Calculated properties

## Ta3VO10 [Pm], +2% biaxial strain in the (001) plane
PBE results
distance from vanadium to the furthest atom in its first coordination sphere: 1.761 angstrom
ε⊥ (normal to the (001) plane): -1.597 %

## C4TaTiV2 [P2/c], -0.75% biaxial strain parallel to (100)
PBE results
distance from vanadium to the furthest atom in its first coordination sphere: 2.134 angstrom
ε⊥ (normal to the (100) plane): 0.461 %

## Nb2VN3 [Immm], at 4.5 GPa
PBEsol results
distance from vanadium to the furthest atom in its first coordination sphere: 2.145 angstrom
ΔV/V0: -1.361 %

## Si4TiV2W [Pmm2], -2.25% biaxial strain parallel to (100)
PBEsol results
distance from vanadium to the furthest atom in its first coordination sphere: 3.114 angstrom
ε⊥ (normal to the (100) plane): 3.019 %